First-principles data

According to r²SCAN + Landauer transport, the Mo impurity in a Σ3 [1-10](112) symmetric tilt boundary of FCC Rh (replacing Rh, 2.83 solute atoms per nm²) (remark: this method missed its lab check on pure metals' clean boundaries; the solute hardly binds there; the solute's site lies off the boundary plane; may not be converged) has a specific resistance added to the clean boundary's of 0.074 fΩ m², a specific resistance of 0.441 fΩ m², a mean electron reflection probability of 50.5 % and a Landauer conductance per area of 1.144 ×10¹⁵ S/m².
According to DFT-HSE06, O incorporated on the N sublattice (ON) in α-Si3N4 [No. 159] (substitutional on Wyckoff letter c (multiplicity 6), silicon coordination number 3, mean neighbour distance 1.73 Å) (remark: this charge state isn't settled) has a distance from the O atom to its nearest neighbour, Si (charge -3) of 1.83 Å and a displacement of the O atom from the lattice site (charge -3) of 1.61 Å.
At the DFT-r2SCAN level, Al on Si's site next to Si on Hf's site in HfSiO4 [I41/amd] (charge -1, atom: O with 1 Al at 1.74 Å and 2 Hf at 2.03 to 2.20 Å, 1.7 Å from the defect) shows a Bader charge of O (ground state) of -1.42 e and a change in the Bader charge of O (from the perfect crystal) of 0.06 e.
According to DFT-HSE06, the C-Fe pair (CO–FeGa) in β-Ga2O3 (charge +3, spin 2, on the Ga site with 6 O at a mean 2.00 Å and the O site with 3 Ga at a mean 1.87 Å, about Cs symmetry, nucleus: Ga with 5 O at 1.88 to 2.03 Å, 3.52 Å from the atom with the most spin, mean of 2 alike) (remark: the isotropic part lacks core polarization) has a principal ⁶⁹Ga hyperfine value (smallest in size) of 6.80 MHz, a principal ⁶⁹Ga hyperfine value (middle in size) of 6.96 MHz and a principal ⁶⁹Ga hyperfine value (largest in size) of 8.90 MHz.